Calculated properties

a-InGaZnO4 (low density, 5.53 g/cc), In atom (neighbours O at 2.08, 2.09, 2.12, 2.14 and 2.19 Å; nearest metal Zn at 3.08 Å; 6.31 Å from the defect) at an O vacancy (charge +1; the missing O was bonded to 1 Ga and 2 Zn; nearest metals Ga at 1.8 Å, Zn at 1.9 Å, Zn at 2.2 Å, Zn at 3.2 Å and Zn at 3.5 Å) by HSE06 on r2SCAN geometries (remark: not checked against measurements; a learned potential made the glass; this method's Ga and In couplings were 30 to 70% too small in two measured radicals; the isotropic part lacks core polarization; this form is never the stable one in HSE06) → ¹¹⁵In hyperfine tensor average (Axx + Ayy + Azz)/3 75.1 MHz, smallest-magnitude principal value of the ¹¹⁵In hyperfine tensor 71.3 MHz, ¹¹⁵In A-tensor principal value (middle by absolute value) 71.7 MHz, ¹¹⁵In A-tensor principal value (largest by absolute value) 82.2 MHz
amorphous In-Ga oxide (In:Ga = 1:2), In atom (neighbours O at 2.12, 2.13, 2.18, 2.21, 2.29 and 2.39 Å; nearest metal Ga at 3.25 Å; 4.34 Å from the defect) at interstitial H (charge 0; as H on metal; nearest metals Ga at 2.1 Å, Ga at 2.5 Å, In at 2.5 Å, Ga at 2.6 Å and Ga at 3.1 Å) by HSE06 on r2SCAN geometries (remark: a learned potential made the glass; this method's Ga and In couplings were 30 to 70% too small in two measured radicals; the isotropic part lacks core polarization; this form is never the stable one in HSE06) → ¹¹⁵In hyperfine tensor average (Axx + Ayy + Azz)/3 26.0 MHz, smallest-magnitude principal value of the ¹¹⁵In hyperfine tensor 23.4 MHz, ¹¹⁵In A-tensor principal value (middle by absolute value) 23.8 MHz, ¹¹⁵In A-tensor principal value (largest by absolute value) 30.7 MHz
amorphous In-Ga-Zn oxide (In:Ga:Zn = 1:2:1), In atom (neighbours O at 2.07, 2.08, 2.12, 2.14 and 2.18 Å; nearest metal Zn at 2.87 Å; 5.19 Å from the defect) at an O vacancy holding one H (charge 0; as H on metal; the missing O was bonded to 1 In and 2 Ga; nearest metals Ga at 1.9 Å, In at 2.6 Å, Ga at 2.7 Å, In at 3.0 Å and In at 3.6 Å) by LAK on r2SCAN geometries (remark: not checked against measurements; a learned potential made the glass; the isotropic part lacks core polarization; this form is never the stable one in HSE06) → ¹¹⁵In hyperfine tensor average (Axx + Ayy + Azz)/3 7.4 MHz, smallest-magnitude principal value of the ¹¹⁵In hyperfine tensor 1.9 MHz, ¹¹⁵In A-tensor principal value (middle by absolute value) 3.3 MHz, ¹¹⁵In A-tensor principal value (largest by absolute value) 16.9 MHz
amorphous multicomponent oxide with In, Ga and Zn cations in a mole ratio of 4:2:3, In atom (neighbours O at 2.08, 2.10, 2.11 and 2.13 Å; nearest metal Zn at 3.02 Å; 4.91 Å from the defect) at an O vacancy (charge +1; the missing O was bonded to 2 In and 2 Zn; nearest metals In at 1.9 Å, Zn at 2.2 Å, In at 2.3 Å, Zn at 2.6 Å and In at 3.4 Å) by LAK on r2SCAN geometries (remark: not checked against measurements; a learned potential made the glass; the isotropic part lacks core polarization; this form is never the stable one in HSE06) → ¹¹⁵In hyperfine tensor average (Axx + Ayy + Azz)/3 32.9 MHz, smallest-magnitude principal value of the ¹¹⁵In hyperfine tensor 31.9 MHz, ¹¹⁵In A-tensor principal value (middle by absolute value) 31.9 MHz, ¹¹⁵In A-tensor principal value (largest by absolute value) 34.9 MHz
amorphous multicomponent oxide with In, Ga and Zn cations in a mole ratio of 2:1:2, In atom (neighbours O at 2.08, 2.13, 2.25 and 2.35 Å; nearest metal Zn at 3.19 Å; 2.1 Å from the defect) with the most spin in its sphere at an O vacancy (charge +1; the missing O was bonded to 3 In; nearest metals In at 2.1 Å, In at 2.2 Å, In at 2.6 Å, In at 3.3 Å and Zn at 3.5 Å) by r²SCAN (remark: not checked against measurements; a learned potential made the glass; this method's Ga and In couplings were 30 to 70% too small in two measured radicals; the isotropic part lacks core polarization; this form is never the stable one in HSE06) → ¹¹⁵In hyperfine tensor average (Axx + Ayy + Azz)/3 3024 MHz, smallest-magnitude principal value of the ¹¹⁵In hyperfine tensor 2940 MHz, ¹¹⁵In A-tensor principal value (middle by absolute value) 2943 MHz, ¹¹⁵In A-tensor principal value (largest by absolute value) 3188 MHz
amorphous In-Zn oxide (In:Zn = 1:1), In atom (neighbours O at 2.07, 2.11, 2.12, 2.17 and 2.32 Å; nearest metal Zn at 3.05 Å; 4.99 Å from the defect) at an O vacancy (charge +1; the missing O was bonded to 2 In and 1 Zn; nearest metals In at 2.0 Å, Zn at 2.1 Å, In at 2.2 Å, In at 3.1 Å and In at 3.3 Å) by HSE06 on r2SCAN geometries (remark: not checked against measurements; a learned potential made the glass; it may ionize in a larger cell; this method's Ga and In couplings were 30 to 70% too small in two measured radicals; the isotropic part lacks core polarization; this form is never the stable one in HSE06) → ¹¹⁵In hyperfine tensor average (Axx + Ayy + Azz)/3 59.2 MHz, smallest-magnitude principal value of the ¹¹⁵In hyperfine tensor 57.3 MHz, ¹¹⁵In A-tensor principal value (middle by absolute value) 57.7 MHz, ¹¹⁵In A-tensor principal value (largest by absolute value) 62.6 MHz